formula, symmetry, system, theory, remark, result
cyclo[C(CHC)CH(O)CHCHCHCH]_ads → cyclo[C(CHC)CH(O)CCHCHCH]_ads + H_ads at the ruthenium (10-15) surface, -, -, optB88-vdW//rev-vdW-DF2, not checked against measurements, "reaction energy E_rxn, non-interacting separate adsorbates 0.52 eV"
TiSi2, Fddd, "free-standing 0.57 nm diameter [010] nanowire, with a the shortest axis and c the longest, 15 atoms per repeat, as Ti5Si10", PBEsol on rescaled r²SCAN geometries, this method missed its lab check on elements' work functions; partly reconstructed from the ideal cut; counted from a Fermi level inside its gap, workfunction ϕ 4.44 eV
O interstitial near the amorphous Al₂O₃/amorphous InGaZnO₄ interface, -, "interface 2, depth 5.0 Å into a-Al₂O₃, CN(Al) = 2 and CN(O) = 1 for charge 0, CN(Al) = 3 for charge -2", TASK, one site in one model; the same calculation in HSE06 missed its lab check, 0/-2 CTL referenced to the VBM of amorphous InGaZnO₄ 1.01 eV
InGaZnO₄ in the amorphous phase, -, "O atom (neighbours Ga at 1.90 Å (which has 4 O), Zn at 2.05 Å (4 O), In at 2.16 Å (5 O), In at 2.30 Å (6 O)), quenched, defect-free, sample ID 3, 1 eV broadening applied, energy calibrant: measured ZnO peak", r²SCAN with half a core hole, not checked against measurements; a learned potential made the glass, "σ_peak (O K-edge absorption, 1st of 3 peaks) 1.36 Mb; σ_peak (O K-edge, 2nd of 3 peaks) 0.96 Mb; σ_abs at the 3rd of 3 O K-edge peaks 0.45 Mb"
hexagonal cadmium selenide, P6₃mc, "glide on (11-22) with slip vector 1/3[-1-123], d = 1.39 Å between the atomic planes on either side of the cut", r2SCAN meta-GGA, not checked against measurements, "unstable SFE with both in-plane and out-of-plane relaxation 779 mJ/m²; fractional slip displacement at the energy maximum, with lateral as well as normal relaxation 0.73"
the reaction C2H4* + O* → CH2CH* + OH* on Ir(211), -, -, rev-vdW-DF2, this method missed its lab check, Ea relative to separately adsorbed reactants 1.71 eV
4H-SiC, P63mc, "C on Si's site next to O on C's site, 4H polytype, charge 0, Cs symmetry, atom: the defect's C, with 3 C as neighbours", HSE06 at r²SCAN's lattice, -, "ωE (stiffest axis, all other atoms clamped) 787 cm⁻¹"
"tricarbonyl(1,3-cyclohexadiene)ruthenium adsorbed on diamond(100)-(2×1), with one H on each dimer atom", -, "coverage 0.99 per nm², intact", RPBE-D3//r²SCAN+rVV10, not checked against measurements, E_ads (negative for stable adsorption) -0.50 eV
amorphous TiO2 with 4.1 OH per nm², -, "reaction [C5H5N]H* + Hf(NMe2)4 → [C5H5N]Hf(NMe2)3* + HNMe2 (Hf(NMe2)4 = tetrakis(dimethylamido)hafnium) at a full inhibitor layer of pyridine (bound by pyridine + H* → C5H6N*; 1.4 per nm²), 1.46 nm² cell, gas at 10 Pa", transition-state theory on rev-vdW-DF2//r²SCAN+rVV10, "not checked against measurements; a lower path may exist; from a constrained structure, not a true saddle; one patch of a glass that a learned potential made; the reference layer relaxed to a lower form; the top may be a constrained point on the way into the layer; with estimated vibrations", "base-10 logarithm of the per-site net rate in s⁻¹ at 150 °C, assuming no competing reactions 2.1; base-10 logarithm of the per-site net rate in s⁻¹ at 250 °C, assuming no competing reactions 1.1; base-10 logarithm of the per-site net rate in s⁻¹ at 350 °C, assuming no competing reactions 0.4"
α-quartz silica, -, "F interstitial, charge -1, atom: O with 2 Si at 1.58 to 1.73 Å, 3.4 Å from the defect", r²SCAN ΔSCF, such values missed their lab check, "O 1s core-electron binding energy shift (ΔCEBE) relative to the pristine lattice -2.30 eV; initial-state component of the oxygen 1s XPS chemical shift, referenced to the defect-free host -2.14 eV; final-state relaxation contribution to the O 1s BE shift from the perfect-lattice value -0.16 eV"
amorphous HfO2 with 6.7 OH per nm², -, "Cl atom (bonded to Mo) of intact adsorbed MoO2Cl2, coverage 0.84 per nm²", PBEsol ΔSCF on r²SCAN+rVV10 geometries, "not checked against measurements; one small patch, and a learned potential made the glass", Cl 2p3/2 BE shift (reference: Cl attached to Mo in MoO₂Cl₂ vapor) -2.98 eV
reaction Al(C2H5)2(Cp)* → Al(C2H5)(Cp)* + C2H5* on Al/Ir-terminated IrAl(110), -, -, rev-vdW-DF2, this method puts whole depositions too far uphill, "reaction energy E_rxn, non-interacting separate adsorbates -0.32 eV"
reaction SiCl4* → SiCl3* + Cl* on Si-terminated tetragonal MoSi2(112) precovered with 3.2 CH per nm², -, supercell area of 1.24 nm², RPBE//rev-vdW-DF2, the saddle is mainly another motion than the bond's breaking, "activation energy of the reverse reaction from the separately adsorbed products 2.26 eV; ETS − E(gas-phase reactant) 0.83 eV; transition-state destabilisation relative to the clean surface, both energies referenced to the gas (positive = less stable) -0.53 eV"
reaction TaBr5(g) + 9 SiH3Cl(g) → TaSi2(s) + 5/2 SiBr2(g) + 9/2 SiCl2(g) + 27/2 H2(g), -, -, r²SCAN+rVV10//rev-vdW-DF2, "this method missed its lab check, putting depositions too far uphill", "electronic energy change of the reaction, ΔE 9.98 eV; ΔG_rxn (200 °C, each gas at 1 bar) 3.01 eV; ΔG_rxn (300 °C, each gas at 1 bar) 1.73 eV; ΔG_rxn (400 °C, each gas at 1 bar) 0.42 eV"
chlorine substituting for oxygen in amorphous indium gallium oxide with In:Ga = 3:1, -, "O site, pre-defect bonds 1.81/1.99 Å to Ga and 2.10 Å to In, EF = EC, vs. ½Cl₂ and ½O₂", HSE06 hybrid DFT, "a learned potential made the glass; not checked against measurements; one site in one model; the ion has left its site, so it's more like an interstitial near a neutral vacancy", energy required to form the defect in charge state -1 3.17 eV
gas-phase reaction WBr6 + H2 → WHBr5 + HBr, -, -, PBE0-D3(BJ)//ωB97M-V, not checked against measurements, "HTS − ΣH(separated reactants) at 298 K, one step 87.3 kJ mol⁻¹"
"*N₂H₄ → *NH₂NH + *H on CH₂CHCH₂*-precovered Rh(111), 2.0 CH₂CHCH₂* nm⁻²", -, supercell area of 1.01 nm², RPBE//rev-vdW-DF2, -, "activation energy from the adsorbed reactant 0.95 eV; activation energy of the reverse reaction from the separately adsorbed products 1.09 eV; transition-state destabilisation relative to the clean surface, both energies referenced to the gas (positive = less stable) 0.27 eV"
Al(CH₃)Cl* → Al(CH₃)* + Cl* on the Al-terminated θ-CuAl₂(001) surface, -, -, rev-vdW-DF2, this method puts whole depositions too far uphill, "reaction energy E_rxn, non-interacting separate adsorbates 0.26 eV"
W in place of one Al atom in the top plane of the Al/Ru-terminated RuAl(110) surface, -, -, BEEF-vdW on rescaled rev-vdW-DF2 geometries, the same calculation in rev-vdW-DF2 missed its lab check on pure metals, "E_sub (W replacing Al, solid W and Al as references) 1.08 eV; ΔE_seg (this site minus the equivalent site at 4.2 Å depth) 0.69 eV"
reaction 7/3 Al(CH3)3(g) + TiF4(g) → TiAl(s) + 4/3 AlF3(g) + 7/2 C2H6(g), -, -, optB88-vdW//rev-vdW-DF2, "this method missed its lab check, putting depositions too far uphill", "electronic energy change of the reaction, ΔE -2.03 eV; ΔG_rxn (200 °C, each gas at 1 bar) -1.89 eV; ΔG_rxn (300 °C, each gas at 1 bar) -1.91 eV; ΔG_rxn (400 °C, each gas at 1 bar) -1.92 eV"
Σ37 (743)[-111] symmetric tilt grain boundary in bcc Nb, -, -, LAK + Landauer transport, the same calculation in r2SCAN missed its lab check; may depend on the cell's size, resistance-area product 0.577 fΩ m²; mean electron reflection probability 51.7 %; G/A (Landauer) 0.8961 ×10¹⁵ S/m²
the reaction CH3C(CH)CH2* → CH3C(CH)CH* + H* on Mo(110), -, -, RPBE//rev-vdW-DF2, -, activation energy from the adsorbed reactant 0.40 eV
"Pca2₁ HfO₂:N (3.12% anion-site substitution, 1.56% of O sites vacant for charge compensation)", -, "stress-free Hf₃₂O₆₁N₂ supercell, uniform ferroelectric switching through the tetragonal phase", r2SCAN meta-GGA, the same calculation in r2SCAN+rVV10 missed its lab check; real films switch at far lower fields, "intrinsic coercive field from the maximum slope of the switching path, forward 17.4 MV/cm; backward intrinsic coercive field (maximum-slope estimate from the switching path) 13.6 MV/cm"
aqueous cleavage of the Si-O bond of Si(CH3)3-OSi(OH)3 (a cluster model of a silylated oxide or low-k film) by acid hydrolysis with H3O⁺, -, "3 extra explicit H2O, [etchant] = 1 M, direct route, no adduct", DLPNO-CCSD(T)/CBS//B3LYP-D4 plus ωB97M-V/SMD solvation, "this method missed its lab check; probably too high, as the hydronium must stay beside the bond", "G_rel of the reactant complex (RC) at 25 °C, with the infinitely separated reactants set to zero 30.2 kJ mol⁻¹; Gibbs energy of the transition state relative to the separated reactants (Si-O forms, Si-O breaks and H transfer, 25 °C) 100.8 kJ/mol; relative Gibbs energy of the post-reaction complex (25 °C, separated reactants as zero) 49.8 kJ mol⁻¹"